Computed values

compound  system  method  remark  ΔGRC relative to isolated reactants (T = 25 °C) [kJ mol⁻¹]  ΔG‡(TS1) vs. separated reactants (Si–O formation, 25 °C) [kJ mol⁻¹]  free energy ΔG of the reaction intermediate referenced to infinitely separated reactants (adduct, 25 °C) [kJ mol⁻¹]  free energy of the second transition state (formation of the Ge-O bond, cleavage of the Si-Ge and O-O bonds and hydrogen transfer) with respect to the isolated reactants at 25 °C [kJ mol⁻¹]  free energy of the product complex with respect to the isolated reactants at 25 °C [kJ mol⁻¹]
the aqueous oxidation of the Si-Ge bond of SiH2(GeH3)-GeH3 (a cluster model of SiGe) by HO2⁻  6 further explicit waters, etchant at 1 mol/L, multistep oxidation  ωB97M-V/C-PCM//B3LYP-D4  this method missed its lab check  33.7  30.4  11.1  50.3  -418.4